Calculated properties

| formula | case | method | remark | quadrupole coupling C_Q of ⁶⁷Zn [MHz] | field-gradient asymmetry η |
|---|---|---|---|---|---|
| amorphous InGaZnO4 quenched at 3 K/ps | Zn atom (bonded to 4 O; 3.59 Å from the defect) at interstitial H (charge +1; as a hydroxyl; nearest metals Zn at 2.4 Å, In at 2.7 Å, Zn at 2.9 Å, Ga at 3.0 Å and Zn at 3.0 Å) | r2SCAN | such values missed their lab check; a learned potential made the glass; includes a lasting rearrangement of the glass | 25.8 | 0.86 |